Crystal & Symmetry & System & Method & Remark & Result & observed \\
\hline
Cu3Sm3Sb4 & I-43d, no. 220 & at 600 K & DFT (r2SCAN) & - & lattice thermal conductivity 1.2 W/(m K); isotopically pure lattice thermal conductivity 1.3 W/(m K); lattice thermal conductivity in 100 nm grains 1.0 W/(m K); lattice thermal diffusivity 0.67 mm²/s; isochoric heat capacity 1.82 MJ/(m³ K); heat capacity weighted anharmonic linewidth percent of frequency 2.6 & - \\
NbMnSr2O6 & I4/m, no. 87 & - & r2SCAN+U & has imaginary modes; without LO-TO splitting & highest zone-center phonon frequency 823 cm-1 & - \\
HfCaGeO5 & C2/c, no. 15 & electron carriers & HSE06 with spin–orbit coupling & - & highest power factor over relaxation time (300 K) 2.7 ×10¹⁰ W/(m K² s); highest power factor over relaxation time (600 K) 7.5 ×10¹⁰ W/(m K² s); highest power factor over relaxation time (900 K) 13 ×10¹⁰ W/(m K² s) & - \\
SnAg2BaSe3S & P1, no. 1 & electron carriers & r2SCAN with spin–orbit coupling & The undoped crystal's own electrons and holes change the coefficient by 10 μV/K or more up to 10¹⁸ per cm³ at 600 K and up to 10¹⁹ at 900 K, and the second set's often at heavier doping and lower temperature too. Those values hang on the gap, and on giving electrons and holes the same relaxation time. r2SCAN usually makes a gap too narrow. HSE06 gives these bands a gap of 0.98 eV & Seebeck coefficient at 600 K (doping 1e+18 per cm³) -422 μV/K; Seebeck coefficient at 600 K (doping 1e+19 per cm³) -244 μV/K; Seebeck coefficient at 600 K (doping 1e+20 per cm³) -104 μV/K; Seebeck coefficient at 600 K (doping 1e+21 per cm³) -67 μV/K & - \\
CdHg2TeSe2 & Cmc21, no. 36 & - & HSE06 with spin–orbit coupling & - & undoped Seebeck coefficient (c, 300 K) -449 μV/K; undoped Seebeck coefficient (c, 600 K) -225 μV/K; undoped Seebeck coefficient (c, 900 K) -164 μV/K & - \\
MgLa2O2Se2 & P-4m2, no. 115 & at 600 K & DFT (r2SCAN) & - & lattice thermal conductivity (a) 4.4 W/(m K); lattice thermal conductivity (b) 4.4 W/(m K); lattice thermal conductivity (c) 1.3 W/(m K) & - \\
ZrZnMgO4 & Imma, no. 74 & - & DFT (r2SCAN) & - & rms displacement along one axis at 298 K (Mg) 0.076 Å; rms displacement along one axis at 298 K (Zn) 0.078 Å; rms displacement along one axis at 298 K (Zr) 0.068 Å; rms displacement along one axis at 298 K (O) 0.073 Å & - \\
Bi2Ba4O9 & P-1, no. 2 & - & DFT (r2SCAN) & - & highest phonon frequency 647 cm-1; highest longitudinal phonon frequency at gamma 641 cm-1 & - \\
Bi3Mn4O15N & P312, no. 149 & - & r2SCAN+U+rVV10 & - & formation energy -1.53 eV/atom & - \\
Rh2LaGe2 & I4/mmm, no. 139 & - & DFT (r2SCAN) & - & plasma energy 4.0 eV; root mean square Fermi speed 0.52 ×10⁶ m/s; coupling weighted logarithmic mean phonon energy 15 meV; coupling weighted root mean square phonon energy 18 meV; lambda times mean square phonon energy 94 meV²; phonon energy below which half of lambda lies 14 meV & - \\
ZnMg5N4 & Pmmn, no. 59 & p-type transport & HSE06 with spin–orbit coupling & - & Seebeck coefficient at 300 K (doping 1e+18 per cm³) 659 μV/K; Seebeck coefficient at 300 K (doping 1e+19 per cm³) 462 μV/K; Seebeck coefficient at 300 K (doping 1e+20 per cm³) 270 μV/K; Seebeck coefficient at 300 K (doping 1e+21 per cm³) 98 μV/K & - \\
AgCu2NbSe4 & P-42m & - & r2SCAN+rVV10 & - & vibrational free energy (50 K) 28 meV/atom; vibrational free energy (100 K) 23 meV/atom; vibrational free energy (200 K) 1 meV/atom; vibrational free energy (298 K) -33 meV/atom; vibrational free energy (600 K) -178 meV/atom; vibrational free energy (1000 K) -429 meV/atom & - \\
Ca2TeO5 & C2/c, no. 15 & - & DFT (r2SCAN) & - & mean phonon frequency (Ca) 216 cm-1; mean phonon frequency (Te) 256 cm-1; mean phonon frequency (O) 443 cm-1 & - \\
Cu3O2H2F4 & P21/c, no. 14 & - & r2SCAN and HSE06 & - & electronic permittivity 2.69; ionic permittivity 3.34; refractive index 1.64; birefringence 0.082; reflectance below the gap 0.059; electronic polarisability 9.56 Å³ per formula unit & - \\
cubic perovskite CaCsH3 & - & - & DFT (r2SCAN) & - & highest phonon frequency 1244 cm-1; highest longitudinal phonon frequency at gamma 1121 cm-1; mean phonon frequency 480 cm-1; Debye temperature of the mean phonon frequency 921 K; widest phonon gap 247 cm-1; zero point energy 89.3 meV/atom & - \\
GeO2 & Ama2, no. 40 & - & DFT (r2SCAN) & - & energy above hull 80 meV/atom; cohesive energy 4.92 eV/atom; density 3.56 g/cm³ & GeO2 (phase not stated): density 4.25 g/cm³; GeO2 (rutile, P42/mnm): cohesive energy 340.9 kcal/mol, or 4.928 eV per atom \\
Ca4OCl6 & P63mc, no. 186 & - & DFT (r2SCAN) & without LO-TO splitting & highest zone-center phonon frequency 427 cm-1 & - \\
Sn4P3 & R-3m, no. 166 & - & DFT (r2SCAN) & - & superconducting gap 0.082 meV; London penetration depth 50 nm; coherence length 1500 nm; Sommerfeld coefficient with phonon enhancement 6.4 mJ/(K² mol of formula units); states of both spins at Fermi level 0.27 per eV per atom; plasma energy 4.8 eV & - \\
La2ZrS5 & Pnma & - & r2SCAN with spin–orbit coupling & - & undoped conductivity over relaxation time (a, 900 K) 0.00044 ×10¹⁸ per Ω m s; undoped conductivity over relaxation time (b, 900 K) 0.00083 ×10¹⁸ per Ω m s; undoped conductivity over relaxation time (c, 900 K) 0.00075 ×10¹⁸ per Ω m s & - \\
CuPt-ordered Ga2AsP & - & - & HSE06 with spin–orbit coupling & - & undoped Seebeck coefficient (a, 900 K) -269 μV/K; undoped Seebeck coefficient (c, 900 K) -488 μV/K & - \\
UCa2Tl3Se6 & C2/m, no. 12 & - & r2SCAN+rVV10 & may be too low, without LO-TO splitting & highest phonon frequency 226 cm-1 & - \\
MgSrBaTeO6 & F-43m, no. 216 & - & DFT (r2SCAN) & - & strongest infrared line 301 cm-1; strongest infrared line's intensity 2450 km/mol; total infrared intensity 6548 km/mol; highest polar longitudinal frequency 742 cm-1 & - \\
BeMgO2 & Pna21, no. 33 & at 300 K & DFT (r2SCAN) & - & lattice thermal conductivity within one 100 nm grain (a) 13 W/(m K); lattice thermal conductivity within one 100 nm grain (b) 14 W/(m K); lattice thermal conductivity within one 100 nm grain (c) 15 W/(m K) & - \\
InScF6 & R-3, no. 148 & electron carriers & HSE06 with spin–orbit coupling & - & Seebeck coefficient at 900 K (doping 1e+18 per cm³) -595 μV/K; Seebeck coefficient at 900 K (doping 1e+19 per cm³) -397 μV/K; Seebeck coefficient at 900 K (doping 1e+20 per cm³) -210 μV/K; Seebeck coefficient at 900 K (doping 1e+21 per cm³) -99 μV/K & - \\